Formula, Symmetry, System, Functional, Remark, Result
4H-silicon carbide, "P6_3mc, #186", "complex of an oxygen interstitial defect and a substitutional titanium impurity at the silicon site (O_i–Ti_Si), 4H polytype, charge +1, spin 1/2, on the quasi-cubic site of Si, about Cs symmetry, nucleus: Ti with 1 O at 1.93 Å and 5 C at 1.97 to 2.83 Å, part of the defect, 2.35 Å from the atom with the most spin", DD-PBE0 on HSE06 geometries, not checked against measurements, ⁴⁷Ti quadrupolar coupling constant 64.3 MHz
rutile (titanium dioxide), -, "substitutional palladium impurity at the titanium site (PdTi), charge +2, spin 1, about Cs symmetry, nucleus: Ti with 6 O at 1.81 to 2.14 Å, 2.14 Å from the atom with the most spin", PBEsol on HSE06 geometries, "not checked against measurements; a lower, rearranged state exists", ⁴⁷Ti quadrupolar coupling constant 16.0 MHz
antiferrodistortive strontium titanate, -, "substitutional nickel impurity at the titanium site (NiTi), charge -2, spin 1, about C4h symmetry, nucleus: Ti with 6 O at 1.82 to 2.05 Å, 3.85 Å from the atom with the most spin, mean of 6 alike", HSE06, not checked against measurements; some of the distortion may be the host's own, ⁴⁷Ti quadrupolar coupling constant -16.1 MHz; nuclear quadrupole coupling asymmetry η 0.02